Simulation summary

Si hopping along Si²⁺-O-Si⁴⁺ at a Si(001)/SiO2 interface, model A (across 19: Si-O-Si 144°)
functional: r2SCAN (CP2K, on a learned potential's structure, mesh: 2)
formation energy with the atom's chemical potential taken in crystalline Si: 4.26 eV
final-state energy relative to the initial state of the hop: -0.0237 eV

Ge migration along Si³⁺–O–Si⁴⁺ at the Si(110)/SiO$_2$ interface (model D, across bridge 28, Si–O–Si angle 158°)
functional: r2SCAN (CP2K, on a learned potential's structure)
formation energy with the atom's chemical potential taken in crystalline Si: 4.18 eV
final-state energy relative to the initial state of the hop: -0.163 eV

O–Si⁴⁺–O hop of P in a-SiO$_2$ (model D, site 128, θ(Si–O–Si) = 150°, 133°)
functional: PET-MAD (a learned potential)
formation energy with the atom's chemical potential taken in crystalline Si: 4.69 eV
migration energy: 1.83 eV